Computed values

When an N atom (in H3N2; bonded to H and N, and to 2 Ru of the surface) of the adsorbed product of the step N2H4 → NHNH2* + H* (N2H4 dissociates at a bond to H) on bare Ru(0001) slab (coverage = 0.99/nm2) is calculated with r2SCAN+rVV10 (remark: the product may have lower forms), the N-H bond distance is 1.02 Å, the d_N-N is 1.45 Å, the d(N–Ru_surf) is 2.11 Å and the height h above the top non-H atom of the adsorbate-free slab is 1.7 Å.

We ran r2SCAN on Si on Hf's site next to interstitial Cu in monoclinic HfO2 in P21/c (in its lowest form at each charge) (remark: not checked against measurements) and found that its lowest principal elastic dipole moment at charge +1 and EF = Ev (positive sign: defect expands the lattice) is -12.8 eV, its intermediate principal double-force moment of the defect (elastic dipole, positive = expansive), charge +1, Fermi level at the top of the valence band is -0.4 eV and its highest elastic dipole principal value for the defect with charge +1, Fermi level at the top of the valence band (expansion positive) is 10.1 eV.

When (Be, Ti)-codoped w-GaN with Be on 4.17% and Ti on 4.17% of cation sites (cell and ions relaxed to zero stress, one Ga44Be2Ti2N48 SQS cell, single ferroelectric domain) is calculated with HSE06 (remark: not checked against measurements), the piezoelectric coefficient e33 is 0.74 C/m², the piezoelectric coefficient e31 is -0.35 C/m², the piezoelectric coefficient e15 is -0.24 C/m² and the e31,f is -0.55 C/m².

We ran r2SCAN on r2SCAN+rVV10 geometries on intact adsorbed TiF4 on amorphous SiO2 surface at a coverage of 4.1 OH per nm² (coverage = 0.69/nm2) (remark: one small patch, and a learned potential made the glass; the surface is metastable, as it has a lower form) and found that its adsorption-induced vacuum level shift ΔE_vac (relative to the surface without adsorbate) is 0.71 eV.

When the TiSi(210) surface reaction CH3N* → CH3* + N* (Si-terminated slab, cell edges b < c < a) is calculated with rev-vdW-DF2 (remark: not checked against measurements), the reaction energy at infinite separation of the adsorbed species is 0.15 eV.

We ran ωB97M-V/SMD//B3LYP-D4 with no outer waters on the H2O2 molecule in water (singlet, protonated at O ×2; ligand, in any protonation state: peroxide) and found that its E(HOMO) is -11.226 eV, its LUMO energy (may be a diffuse state) is 1.436 eV, its implicit-solvent free energy of solvation is -37.8 kJ/mol and its total dipole moment is 2.77 D.

When polar orthorhombic (Pca21) ZrO2 with Sc on 12.5% of the cation sites and Nb on 12.5% of the cation sites (unstressed, disorder represented by a single Zr24Sc4Nb4O64 quasirandom cell) is calculated with r2SCAN+rVV10, the effective coordination of Sc atoms is 6.6, the mean interatomic distance from Sc to its bonded neighbors is 2.155 Å, the effective coordination of Zr atoms is 6.7, the mean interatomic distance from Zr to its bonded neighbors is 2.141 Å, the effective coordination of Nb atoms is 6.4 and the mean interatomic distance from Nb to its bonded neighbors is 2.039 Å.

We ran harmonic transition-state theory on rev-vdW-DF2 on Al–Me-amd bond scission in Al(Me-amd)(CH3)* to Al(CH3)* + Me-amd* on the Al/Ni-terminated NiAl(110) slab (Me-amd: N,N'-dimethylacetamidinate) (remark: this method missed its lab check on barriers; DFT didn't follow the whole path) and found that its log10(kf/s⁻¹) at 200 °C is 5.5, its log10(kf/s⁻¹) at 300 °C is 6.6, its log10(kf/s⁻¹) at 400 °C is 7.3 and its log10 of the backward rate constant in site⁻¹ s⁻¹ at 300 °C and unit coverages is 9.7.

When an isolated pair of neutral Ru and Re atoms (lowest electronic state found, relative to the separate atoms) is calculated with scalar-relativistic LDA (remark: not checked against measurements; lacks spin-orbit coupling, which matters here), the interaction energy ΔE_int at 1.1 Å is 131.6 eV, the interaction energy ΔE_int at 1.2 Å is 76.19 eV, the interaction energy ΔE_int at 1.3 Å is 42.26 eV, the interaction energy ΔE_int at 1.4 Å is 21.55 eV, the interaction energy ΔE_int at 1.5 Å is 9.066 eV and the interaction energy ΔE_int at 1.6 Å is 1.722 eV.

When the reaction SiH3CH3(g) → SiH2CH3* + H* (dissociative adsorption) at two top atoms that surface each other across a trough (bare Si and bare Si) on H-terminated Si(110) except at the reaction site (1.25 nm² surface cell) is calculated with r2SCAN+rVV10, the zero-point energy correction to the activation energy from the adsorbed state is -0.02 eV, the zero-point correction to ETS, with the separated reactants as the zero of energy is 0.01 eV, the zero-point vibrational contribution to ΔE_ads in the pre-reaction state is 0.03 eV and the zero-point vibrational energy (ZPVE) correction to the reaction energy of the product relative to the separated reactants is 0.06 eV.

We ran PBEsol on Te-substituted Pca2₁ HfO2, 6.25% of cation sites (unstressed, disorder represented by a single Hf30Te2O64 quasirandom cell) (remark: not checked against measurements) and found that its a-axis lattice constant is 5.251 Å, its unit-cell parameter b is 5.036 Å and its lattice constant c is 5.054 Å.

We ran PBE0-D3(BJ)//ωB97X-D3(BJ) on the gas-phase dissociative electron attachment e⁻ + SiH3(iPr) → SiH3 + iPr⁻ (remark: not checked against measurements) and found that its reaction threshold energy from thermochemistry at 0 K is 3.64 eV.